HSE06 hybrid DFT gives a regular As–As bond with a single additional F atom, near the Al2O3/As-terminated GaAs(001) interface (depth 1.0 Å in the GaAs, upper As-terminated (001) face against Al2O3, interface 1) (remark: one site in one model; the passivant doesn't stay bonded at the defect; the defect moves or rebonds away from this site; not checked against measurements) a dissociation energy for release of a free F atom, defect charge q = 0 in both initial and final states of 4.31 eV.

r2SCAN meta-GGA predicts that an O vacancy with added F near the interface of amorphous Al2O3 on β-Ga2O3(-201) (0.7 Å into the amorphous Al2O3 from interface 2) (remark: one site in one model; a lower structure may be missing; not checked against measurements) has a binding energy (positive if bound) relative to a free F atom (Fermi level at the VBM of β-Ga2O3) of 3.61 eV and a binding energy (positive if bound) relative to a free F atom (Fermi level at mid-gap of β-Ga2O3) of 5.12 eV.

HSE06 hybrid DFT gives an O vacancy with added F near the interface of orthorhombic Hf0.5Zr0.5O2(100) on amorphous SiO2 (1.9 Å into the amorphous SiO2 from interface 1) (remark: one site in one model; not checked against measurements) a dissociation energy for release of a free F atom, defect charge q = +1 in both initial and final states of 6.30 eV, a dissociation energy for release of a free F atom, defect charge q = 0 in both initial and final states of 2.92 eV, a binding energy (positive if bound) relative to a free F atom (Fermi level at mid-gap of orthorhombic Hf0.5Zr0.5O2) of 4.66 eV and a binding energy (positive if bound) relative to a free F atom (Fermi level at the CBM of orthorhombic Hf0.5Zr0.5O2) of 6.34 eV.

r2SCAN meta-GGA gives Al on In's site with added F near the interface of amorphous HfO2 on amorphous In2O3 (0.3 Å into the amorphous In2O3 from interface 1) (remark: one site in one model; the passivant doesn't stay bonded at the defect; not checked against measurements) an energy gain on capture of a free F atom (positive if bound), Fermi level at the centre of the a-In2O3 gap of 2.61 eV and a binding energy with respect to atomic F (positive = exothermic binding) at EF = EC of amorphous In2O3 of 3.18 eV.

r2SCAN meta-GGA predicts that an O vacancy with added F near the interface of monoclinic HfO2(001) on amorphous SiO2 (0.6 Å into the amorphous SiO2 from interface 1) (remark: one site in one model; not checked against measurements) has a dissociation energy for release of a free F atom, defect charge q = +1 in both initial and final states of 6.95 eV, a dissociation energy for release of a free F atom, defect charge q = 0 in both initial and final states of 5.07 eV, a binding energy (positive if bound) relative to a free F atom (Fermi level at the VBM of monoclinic HfO2) of 2.89 eV and a binding energy (positive if bound) relative to a free F atom (Fermi level at mid-gap of monoclinic HfO2) of 5.18 eV.

HSE06 hybrid DFT gives an O dangling bond (backed by one Si) with added F near the interface of SiO2 on Si(001) (4.0 angstroms inside the SiO2 (amorphous) from interface 1) (remark: one site in one model; the site was built around H, so may be tight; a lower structure may be missing; the passivant doesn't stay bonded at the defect; the defect moves or rebonds away from this site; not checked against measurements) a dissociation energy for release of a free F atom, defect charge q = -1 in both initial and final states of 1.84 eV, a fluorine binding energy referenced to the free atom for a Fermi level at the silicon valence band edge (positive when bound) of 1.84 eV, a F detachment energy to a free atom (electron chemical potential at Si midgap, positive if bound) of 1.86 eV and an Eb vs. free F atom (EF = EC of Si, positive if bound) of 2.42 eV.

HSE06 hybrid DFT predicts that an N vacancy with added F near the interface of Si3N4 on the polar faces of GaN (3.9 Å into the GaN from interface 1, the Ga face, (0001), of GaN against Si3N4) (remark: one site in one model; not checked against measurements) has a dissociation energy for release of a free F atom, defect charge q = +2 in both initial and final states of 6.20 eV, a dissociation energy for release of a free F atom, defect charge q = +1 in both initial and final states of 3.95 eV, a dissociation energy for release of a free F atom, defect charge q = 0 in both initial and final states of 4.38 eV, an Eb vs. free F atom (EF = EV of GaN, positive when bound) of 5.68 eV, a fluorine binding energy referenced to the isolated atom (Fermi energy at the center of the GaN bandgap, positive if favorable) of 5.01 eV and a BE w.r.t. free F atom (positive = bound, EF at GaN CB edge) of 4.27 eV.

HISS predicts that an O vacancy with added F near the interface of Al2O3 on In-terminated InP(001) (0.1 Å into the amorphous Al2O3 from interface 1, the upper cation-terminated (001) face of InP against Al2O3) (remark: one site in one model; includes a wider rearrangement of the stack; a lower structure may be missing; not checked against measurements) has an Eb vs. free F atom (EF = EV of InP, positive when bound) of 6.38 eV.

HISS predicts that a •N≡Ga3 dangling bond with an added F, near the interface of SiO2 on polar-face GaN (1.1 Å inside GaN from interface 2, SiO2/GaN on the (000-1) N face) (remark: one site in one model; the site was built around H, so may be tight; a lower structure may be missing; a nearby site is lower; a lower state of another sort isn't counted; not checked against measurements) has a dissociation energy for release of a free F atom, defect charge q = 0 in both initial and final states of 1.29 eV.

r2SCAN meta-GGA gives an O vacancy with added F near the interface of Al2O3 on GaN(0001) (1.1 Å into the amorphous Al2O3 from interface 1, the Ga face, (0001), of GaN against Al2O3) (remark: one site in one model; includes a wider rearrangement of the stack; a lower structure may be missing; not checked against measurements) an Eb vs. free F atom (EF = EV of GaN, positive when bound) of 4.73 eV and a fluorine binding energy referenced to the isolated atom (Fermi energy at the center of the GaN bandgap, positive if favorable) of 5.91 eV.

HSE06 hybrid DFT gives a C dangling bond (backed by three Si) with added F near the interface of SiO2 on the polar faces of 4H-SiC (model 2) (1.0 Å into the 4H-SiC from interface 2, the C face, (000-1), of 4H-SiC against SiO2) (remark: one site in one model; the site was built around H, so may be tight; a lower structure may be missing; not checked against measurements) a dissociation energy for release of a free F atom, defect charge q = 0 in both initial and final states of 3.47 eV, a binding energy relative to an isolated F atom (positive if bound) with the Fermi level at the 4H-SiC valence band maximum of 3.47 eV, a F binding energy relative to the gas-phase atom (positive when bound, EF midway between the VBM and CBM of 4H-SiC) of 3.47 eV and a F removal energy referenced to the free atom at EF = Ev + Eg of 4H-SiC (positive if bound) of 1.92 eV.

HSE06 hybrid DFT gives an N dangling bond (backed by three Si) with added F near the interface of Si3N4 on Si(111) (5.1 angstroms inside the Si3N4 (amorphous) from interface 1) (remark: one site in one model; the site was built around H, so may be tight; a lower structure may be missing; not checked against measurements) a fluorine binding energy referenced to the free atom for a Fermi level at the silicon valence band edge (positive when bound) of 0.70 eV, a F detachment energy to a free atom (electron chemical potential at Si midgap, positive if bound) of 0.14 eV and an Eb vs. free F atom (EF = EC of Si, positive if bound) of -0.42 eV.

r2SCAN meta-GGA gives V_O+F near the SiO2/Si0.75Ge0.25(001) interface, with the Si0.75Ge0.25 strained to Si (0.4 angstroms inside the SiO2 (amorphous) from interface 1) (remark: one site in one model; not checked against measurements) a dissociation energy for release of a free F atom, defect charge q = +1 in both initial and final states of 7.46 eV and an Eb vs. free F atom (EF = EV of Si0.75Ge0.25, positive when bound) of 4.56 eV.

r2SCAN meta-GGA predicts that near-interfacial V_O defect with one F atom added, a-Al2O3 on a-SiO2 (0.5 angstroms inside the Al2O3 (amorphous) from interface 2) (remark: one site in one model; includes a wider rearrangement of the stack; not checked against measurements) has a dissociation energy for release of a free F atom, defect charge q = +1 in both initial and final states of 7.44 eV.